Computed values

formula, symmetry, case, method, result
Fe2Ga2GeN5, C2, transition: Néel, "r2SCAN linear response, mean field", molecular-field Néel point from a linear-response calculation 971 K
CdNiO3, R-3, -, r2SCAN, bulk modulus B 175 GPa